Computed values

Crystal & Space group & Theory & Result \\
\hline
copper molybdenum telluride (Cu2MoTe5) & No. 3 & r²SCAN+rVV10 & formation energy -0.1 eV per atom \\
andalusite (Al2SiO5) & - & HSE06 & net magnetic moment 0.0 μB per atom \\
Ag3(HSeO4)(SeO4) & No. 1 & r2SCAN & formation energy -0.6 eV per atom \\
L21 Fe2TaGa & - & r2SCAN & largest atomic moment 1.99 μB; magnetisation 0.00 T; size of the spin polarisation at Fermi level 0.00 %; lead of parallel spins over the best other order -14 meV per magnetic atom \\